Computed values

[r2SCAN ΔSCF on r2SCAN+rVV10 geometries] Mo(110), with half a layer of O in threefold hollows (2×1), surface Mo atom (bonded to H, O and 10 Mo; 1.1 Å below the adsorbate-free surface's top heavy atom) beside reacted HF (split into F (on Mo) and H (on Mo)), coverage 0.89 per nm² (remark: its lab check passed, but had no case like this; other products may be lower): core-level Mo 3d5/2 binding energy (from the Fermi level, calibrated to one measured line) = 228.12 eV, core-level Mo 3d5/2 binding-energy shift (relative to the substrate's own line) = 0.22 eV, initial-state part of the Mo 3d5/2 shift (relative to the substrate's own line) = 0.29 eV, final-state (screening) part of the Mo 3d5/2 shift (relative to the substrate's own line) = -0.07 eV